First-principles data

We ran GGA-PBEsol on orthorhombic Au2InAs (space group Pmn21) and found that its density of electronic states g(E) within roughly 0.2 eV on either side of the Fermi level is 0.351 states/eV per atom. When tetragonal SnCuPF (space group P4/mmm) (+1.5% shear strain between [001] and [100]) is calculated with GGA-PBE, the density of electronic states g(E) within roughly 0.2 eV on either side of the Fermi level is 0.150 states/eV per atom, the avg. Fermi velocity vF is 11.79 10⁵ m/s, the strain energy is 0.261 meV per atom and the τ is 0.310 GPa. We ran GGA-PBE on Heusler MnCo2Si and found that its density of electronic states g(E) within roughly 0.2 eV on either side of the Fermi level is 0.318 states/eV per atom, its avg. Fermi velocity vF is 4.982 10⁵ m/s, its spin polarisation near the Fermi level is 99.86 % and its highest spin moment of any atom is 2.903 μ_B. In the lab, MnCo2Si (Fm-3m) shows an ordered moment of 3.6 μB (L21, for Mn). We ran rev-vdW-DF2 on AgGaSeTe (space group Cm) and found that its density of electronic states g(E) within roughly 0.2 eV on either side of the Fermi level is 0.441 states/eV per atom and its avg. Fermi velocity vF is 6.331 10⁵ m/s. When tetragonal RuNiCu3 (space group I4mm) (-2.4% biaxial strain in the (110) plane, other dimensions held) is calculated with r²SCAN, the density of electronic states g(E) within roughly 0.2 eV on either side of the Fermi level is 0.890 states/eV per atom, the strain energy is 20.10 meV per atom and the mean in-plane stress (negative in compression) is -11.74 GPa. We ran r²SCAN on cubic CoTiF6 (space group Fm-3m) (on the lattice of CoZrF6) (remark: doubtful: the run may have ended in a false, metastable or unconverged electronic or spin state) and found that its density of electronic states g(E) within roughly 0.2 eV on either side of the Fermi level is 0.953 states/eV per atom. We ran TPSS on tetragonal NiCuAl2 (space group P4/mmm) (-2% biaxial strain in the (001) plane) and found that its density of electronic states g(E) within roughly 0.2 eV on either side of the Fermi level is 0.220 states/eV per atom and its avg. Fermi velocity vF is 8.959 10⁵ m/s. When monoclinic LaScTiBiO6 (space group Pm) (at 4 GPa) is calculated with RPBE (remark: doubtful), the density of electronic states g(E) within roughly 0.2 eV on either side of the Fermi level is 0.044 states/eV per atom. We ran DFT-LDA on trigonal Ti3Nb3C4 (space group P3m1) (remark: doubtful) and found that its density of electronic states g(E) within roughly 0.2 eV on either side of the Fermi level is 0.605 states/eV per atom. When Ti3Co3Ge2Si (space group P-6) (-1.5% biaxial strain in the (10-10) plane) is calculated with GGA-PBE, the density of electronic states g(E) within roughly 0.2 eV on either side of the Fermi level is 0.771 states/eV per atom, the spin polarisation near the Fermi level is 8.87 %, the highest spin moment of any atom is 0.244 μ_B, the strain energy is 6.686 meV per atom and the mean in-plane stress (negative in compression) is -4.753 GPa. We ran DFT-LDA on simple cubic germanium (space group Pm-3m) and found that its density of electronic states g(E) within roughly 0.2 eV on either side of the Fermi level is 0.453 states/eV per atom, its avg. Fermi velocity vF is 14.54 10⁵ m/s, its arithmetic mean of the Voigt and Reuss shear moduli is 25.52 GPa, its isotropic Young's modulus in the Voigt–Reuss–Hill (VRH) scheme is 69.07 GPa, its elastic stiffness c11 is 170.2 GPa and its elastic stiffness c12 is 32.42 GPa. When Ge (Fd-3m) is measured, the shear modulus is 54.8 GPa and the Young's modulus is 129 GPa. We ran GGA-PBE on a two-dimensional structure of Fe2BiCl and found that its density of electronic states g(E) within roughly 0.2 eV on either side of the Fermi level is 0.450 states/eV per atom, its spin polarisation near the Fermi level is 18.13 % and its highest spin moment of any atom is 2.457 μ_B. We ran DFT-LDA on orthorhombic InGaNAs (space group Pmm2) (-3% biaxial strain in the (100) plane, other dimensions held) and found that its density of electronic states g(E) within roughly 0.2 eV on either side of the Fermi level is 0.196 states/eV per atom and its avg. Fermi velocity vF is 4.406 10⁵ m/s. When monoclinic ZrSnS2Se2 (space group Cm) (-1.2% biaxial strain in the (100) plane) is calculated with PBE+D3(BJ), the density of electronic states g(E) within roughly 0.2 eV on either side of the Fermi level is 0.172 states/eV per atom, the strain energy is 2.552 meV per atom and the mean in-plane stress (negative in compression) is -1.367 GPa. We ran GGA-PBEsol on Pt (space group Fm-3m) and found that its density of electronic states g(E) within roughly 0.2 eV on either side of the Fermi level is 1.756 states/eV per atom, its avg. Fermi velocity vF is 4.396 10⁵ m/s, its arithmetic mean of the Voigt and Reuss shear moduli is 66.43 GPa, its isotropic Young's modulus in the Voigt–Reuss–Hill (VRH) scheme is 185.3 GPa, its elastic stiffness c11 is 363.9 GPa and its elastic stiffness c12 is 257.3 GPa. Experiment gives it a shear modulus of 60.9 GPa (fcc, 298 K, annealed), a Young's modulus of 168 GPa (isotropic), a C11 of 347 GPa (fcc) and a C12 of 251 GPa (cubic, single crystal, 298 K). We ran GGA-PBEsol on Fe2Co3Ni3 (space group P-4m2) (+4.5% shear strain between [110] and [001]) and found that its density of electronic states g(E) within roughly 0.2 eV on either side of the Fermi level is 0.765 states/eV per atom, its spin polarisation near the Fermi level is -54.60 %, its highest spin moment of any atom is 2.678 μ_B, its strain energy is 11.41 meV per atom and its τ is 7.586 GPa. When nickel is calculated with GGA-PBE, the density of electronic states g(E) within roughly 0.2 eV on either side of the Fermi level is 1.683 states/eV per atom, the avg. Fermi velocity vF is 2.806 10⁵ m/s, the spin polarisation near the Fermi level is -79.03 %, the arithmetic mean of the Voigt and Reuss shear moduli is 95.45 GPa, the isotropic Young's modulus in the Voigt–Reuss–Hill (VRH) scheme is 246.9 GPa and the elastic stiffness c11 is 278.7 GPa. In experiments on it, the shear modulus is 79 GPa (fcc, commercial purity), the Young's modulus is 200 GPa (fcc) and the C11 is 250 GPa (single crystal, 298 K, demagnetised). When TaWCN (space group Pmm2) (-1% biaxial strain in the (001) plane) is calculated with optB88-vdW, the density of electronic states g(E) within roughly 0.2 eV on either side of the Fermi level is 0.088 states/eV per atom. When Heusler LiAg2In (space group Fm-3m) is calculated with r²SCAN, the density of electronic states g(E) within roughly 0.2 eV on either side of the Fermi level is 0.265 states/eV per atom, the avg. Fermi velocity vF is 13.07 10⁵ m/s, the arithmetic mean of the Voigt and Reuss shear moduli is 19.97 GPa, the isotropic Young's modulus in the Voigt–Reuss–Hill (VRH) scheme is 54.72 GPa, the elastic stiffness c11 is 77.95 GPa and the elastic stiffness c12 is 66.36 GPa. When monoclinic SnWSe4 (space group P2/m) (at 4 GPa) is calculated with r²SCAN+rVV10, the density of electronic states g(E) within roughly 0.2 eV on either side of the Fermi level is 0.372 states/eV per atom. When orthorhombic PtPdBr8 (space group Imm2) is calculated with SCAN, the density of electronic states g(E) within roughly 0.2 eV on either side of the Fermi level is 0.769 states/eV per atom. When CoPtNi6 (space group Pmm2) is calculated with GGA-PBEsol, the density of electronic states g(E) within roughly 0.2 eV on either side of the Fermi level is 1.479 states/eV per atom, the spin polarisation near the Fermi level is -74.78 % and the highest spin moment of any atom is 1.890 μ_B. We ran LDA+SOC on rocksalt indium nitride (+2.4% biaxial strain in the (001) plane) (remark: doubtful) and found that its density of electronic states g(E) within roughly 0.2 eV on either side of the Fermi level is 0.023 states/eV per atom. We ran LAK on monoclinic Ti3Pb3S2O2 (space group C2) and found that its density of electronic states g(E) within roughly 0.2 eV on either side of the Fermi level is 0.390 states/eV per atom, its spin polarisation near the Fermi level is 0.32 % and its highest spin moment of any atom is 0.898 μ_B.